First-principles data

Calculations on a vacancy of N in Si2N2O (Cmc21) (charge 0, spin 1/2, about C1 symmetry) with HSE06 (remark: a lower, rearranged state exists; the state is in doubt) yield a sum of N atomic spin populations of 0.18 electrons, a sum of O atomic spin populations of 0.09 electrons and a sum of Si atomic spin populations of 0.72 electrons. Calculations on the point defect V_N in beta-silicon nitride (P63/m) (charge 0, spin 1/2, on the N site with 3 Si at a mean 1.73 Å, about Cs symmetry) with r2SCAN on HSE06 geometries yield a sum of N atomic spin populations of 0.30 electrons and a sum of Si atomic spin populations of 0.70 electrons.